vdW-DF gives the AlB$_{3}$P$_{2}$As$_{2}$ (11-20) surface (space group P3m1, trigonal) (film 5.1 angstroms in thickness) a VBM depth below vacuum of 5.33 eV.
DFT (r2SCAN) predicts that Si substituting for Al in Ga5AlSb6 (space group Pmm2) (1 in 4) has a unit-cell parameter a of 4.341 Å, a length of lattice vector b of 13.09 Å, a c-axis lattice parameter of 6.141 Å, an average distance from the dopant site to its 4 nearest neighbors of 2.630 Å and a relative change in volume per atom of 0.558 %.
HSE06+D3(BJ) gives Hf$_{4}$VS$_{8}$Se$_{2}$ (space group Cm, monoclinic) a highest spin magnetic moment among all atomic sites of 1.121 μB.
hybrid DFT (HSE06) gives a neutral native Ga interstitial in CaTi$_{2}$Ga$_{4}$ (space group I4/mmm, tetragonal) (vs. pure elements, 28 atoms/cell) (remark: doubtful: it includes the strain energy of another functional's geometry) a formation energy E$_{f}$ of 2.68 eV.
DFT (PBEsol) gives LiAlCu$_{6}$ (space group P4/mmm, tetragonal) an average volume per atom of 11.8 Å³ per atom.
DFT (PBEsol) predicts that Sb on the Si site in zirconium silicon sulfide (ZrSiS) (space group P4/nmm, tetragonal) (substitution level 1/8) has an energy of substitution of 1.38 eV.
DD-r2SCANH predicts that a neutral At monovacancy (site 1 of 4) in CdAt$_{3}$ (space group C2, monoclinic) (periodic cell with 32 atoms) (remark: doubtful) has a computed max. energy gap near E$_{F}$ of 1.595 eV.
hybrid DFT (HSE06) predicts that Mn$_{3}$Fe$_{4}$ (space group C2/m, monoclinic) has a density of states N(E) averaged over approximately E$_{F}$ ± 0.2 eV of 0.420 states/eV per atom, a spin polarization around the Fermi energy of -56.00 % and a highest spin magnetic moment among all atomic sites of 3.602 μB.